At the r2SCAN level, Sc2IrGa (P4/mmm) shows a scandium 3d occupation number per atom of 1.9, an occupied Sc 3d band center relative to the Fermi level of -2.41 eV, an iridium 5d occupation number per atom of 8.0, an occupied Ir 5d band center relative to the Fermi level of -2.91 eV, a gallium 4s occupation number per atom of 1.2 and an occupied Ga 4s band center relative to the Fermi level of -6.90 eV. According to r2SCAN, BaNi2As2 (C2/c) has an absorptive part of the interband relative permittivity at 0.5 eV of 60, an absorptive part of the interband relative permittivity at 0.75 eV of 36, an absorptive part of the interband relative permittivity at 1 eV of 27, an absorptive part of the interband relative permittivity at 1.25 eV of 20, an absorptive part of the interband relative permittivity at 1.5 eV of 15 and an absorptive part of the interband relative permittivity at 2 eV of 9.4. According to r2SCAN, UHSe (P-6m2) has a d_NN(U–H) of 2.30 Å and a d_NN(U–Se) of 3.04 Å. At the r2SCAN+rVV10 level, Y3ScSb2 (Immm) shows a stiffness matrix element C44 of 41.0 GPa, a stiffness matrix element C55 of 36.7 GPa and a stiffness matrix element C66 of 59.6 GPa. At the r2SCAN level, UNi2 (P63/mmc) shows a Drude plasma frequency of 1.37 eV, a root-mean-square Fermi velocity of 1.04 ×10⁵ m/s, a resistivity–mean free path product (ρλ) of 31.4 ×10⁻¹⁶ Ω m², a minimum plasma frequency of 1.32 eV, a ħω_p (max) of 1.40 eV and a product of bulk resistivity and mean free path (ρ_0λ) along the optimal axis of 29.5 ×10⁻¹⁶ Ω m². According to r2SCAN+rVV10, Sn(HF2)F3 (C2/c) has an EFG tensor eigenvalue V_zz for Sn of -24.3 ×10²¹ V/m², a η_Q(Sn) of 0.48, an EFG tensor eigenvalue V_zz for H of 0.85 ×10²¹ V/m², a η_Q(H) of 0.30, an absolute value of the nuclear quadrupole coupling constant of hydrogen of 0.059 MHz and a frequency of the uppermost H NQR line of 0.049 MHz. At the r2SCAN shifted to the HSE06 gap level, Tl2Zn(SO4)2·6H2O (P21/c) shows a direct-transition absorption onset at α = 1 × 10⁴ cm⁻¹ of 6.28 eV, a calculated excess of the optical onset over the energy gap of 0.20 eV, a direct-transition absorption onset at α = 10 × 10⁴ cm⁻¹ of 6.62 eV, a direct contribution to the absorption coefficient at 589 nm of 0.00 per μm and a maximum theoretical PV efficiency for a 0.5-micrometer-thick absorber (direct absorption only) of 0.0 %. According to r2SCAN+rVV10, DyHBr2 (R3m) (remark: 4f levels left out) has a hull distance of 0.0 meV atom⁻¹ and a density of 6.14 g/cm3.